DFT results

Formula & Space group & experiment & Functional & Remark & Result \\
\hline
trigonal EuSi$_2$ & P-3m1, no. 164 & - & r2SCAN & - & largest atom-resolved magnetic moment 6.75 μ_B; magnetization 0.00 T; unsigned degree of spin polarisation at E$_F$ 0.0 %; energetic preference for ferromagnetism over the lowest-lying alternative ordering -20 meV per magnetic atom \\
orthorhombic K$_2$CrO$_3$ & Cmcm, no. 63 & - & r2SCAN+U & - & largest atom-resolved magnetic moment 1.41 μ_B; magnetization 0.00 T; energetic preference for ferromagnetism over the lowest-lying alternative ordering -92 meV per magnetic atom \\
Eu5Nb4O16(AsO4) & C2/c & - & r2SCAN & the magnetic order is undecided & largest atom-resolved magnetic moment 5.96 μ_B; magnetization 0.92 T \\
hexagonal FeVN$_2$ & P6$_3$/mmc, no. 194 & - & r2SCAN & - & largest atom-resolved magnetic moment 3.36 μ_B; magnetization 1.31 T \\
tetragonal KNi$_2$F$_6$ & P4/mmm, no. 123 & - & r2SCAN+U & - & largest atom-resolved magnetic moment 1.49 μ_B; magnetization 0.30 T; unsigned degree of spin polarisation at E$_F$ 100 % \\
monoclinic LiFe$_3$O$_5$ & P2$_1$, no. 4 & - & PBE & - & largest atom-resolved magnetic moment 3.21 μ_B; magnetization 0.00 T; energetic preference for ferromagnetism over the lowest-lying alternative ordering -650 meV per magnetic atom \\
orthorhombic Be$_2$MnO$_3$ & Cmc2$_1$, no. 36 & - & r2SCAN+U+rVV10 & - & largest atom-resolved magnetic moment 4.08 μ_B; magnetization 0.00 T; energetic preference for ferromagnetism over the lowest-lying alternative ordering -59 meV per magnetic atom \\
cubic FeCo$_3$ & Pm-3m, no. 221 & - & r2SCAN & - & largest atom-resolved magnetic moment 2.92 μ_B; magnetization 2.15 T; unsigned degree of spin polarisation at E$_F$ 54 %; energetic preference for ferromagnetism over the lowest-lying alternative ordering 195 meV per magnetic atom \\
La2Co7 & R-3m & La2Co7 (P63/mmc): saturation moment per atom 0.733 μB & PBE & - & largest atom-resolved magnetic moment 1.56 μ_B; magnetization 0.71 T; unsigned degree of spin polarisation at E$_F$ 76 %; energetic preference for ferromagnetism over the lowest-lying alternative ordering 44 meV per magnetic atom \\
GdPd5PtBi & P4/mmm & - & r2SCAN & - & largest atom-resolved magnetic moment 7.01 μ_B; magnetization 0.00 T; unsigned degree of spin polarisation at E$_F$ 0.0 %; energetic preference for ferromagnetism over the lowest-lying alternative ordering -2 meV per magnetic atom \\
orthorhombic CsMn$_2$V$_2$O$_7$Cl & Pma2, no. 28 & - & r2SCAN+U & - & largest atom-resolved magnetic moment 4.14 μ_B; magnetization 0.00 T; energetic preference for ferromagnetism over the lowest-lying alternative ordering -15 meV per magnetic atom \\
MgRuF6 & R-3 & - & r2SCAN & - & largest atom-resolved magnetic moment 1.19 μ_B; magnetization 0.23 T; energetic preference for ferromagnetism over the lowest-lying alternative ordering 0.0 meV per magnetic atom \\